First-principles data

* monoclinic hafnium(IV) oxide, (C$_\text{O}$ + H$_\text{i}$) complex, on the O site with 4 Hf neighbours at a mean 2.20 Å, net spin 1 μB at charge 0 and 0 μB at charge -1, in a metastable form at charge 0: DD-r2SCAN (remark: one charge is never the lowest (negative U); the host also self-traps holes; such values missed their lab check) emission width at 0 K (hole capture at charge -1) 0.52 eV